Within DFT-PBE, CoFe in Pm-3m (remark: doubtful: it includes the strain energy of another functional's geometry) is found to have an energy difference ΔE with respect to the I41/amd phase of -120.3 meV atom⁻¹.
Within MS2, MgSc2S4 in Fd-3m (starting from the I-42d structure) (remark: doubtful: it includes the strain energy of another functional's geometry) is found to have an energy difference ΔE with respect to the I41/amd phase of 0.270 meV atom⁻¹.
CaZnO2 in P3m1 was studied in MACE-MPA-0 (machine-learned potential), where its energy difference ΔE with respect to the I41/amd phase equals 46.33 meV atom⁻¹.
Rb in Im-3m was studied in SevenNet-l3i5 (machine-learned potential), where its energy difference ΔE with respect to the I41/amd phase equals 0.000 meV atom⁻¹.
Within PBEsol+D3, H2O in C2221 (remark: doubtful: it includes the strain energy of another functional's geometry) is found to have an energy difference ΔE with respect to the I41/amd phase of -14.54 meV atom⁻¹.
Within PBE+D3(BJ), NaLaS2 in R-3m (remark: doubtful: it includes the strain energy of another functional's geometry) is found to have an energy difference ΔE with respect to the I41/amd phase of -3.99 meV atom⁻¹.
Within r2SCAN+SOC, ThPb in R-3m (remark: doubtful: it includes the strain energy of another functional's geometry) is found to have an energy difference ΔE with respect to the I41/amd phase of 69.32 meV atom⁻¹.